Calculations on Hf replacing In (HfIn) in tetragonal ordered In$_{0.5}$Al$_{0.5}$P [P$\bar{4}$m2, tetragonal] with r2SCAN yield a number of singly occupied orbitals in the +1 charge state of 0.0 and a number of singly occupied orbitals in the 0 charge state of 1.